Computed values

DFT (r2SCAN) run on monoclinic Mg2Pt2Ga3 (No. 12) finished: average of the 10 shortest interatomic distances from the Pt site = 2.707 Å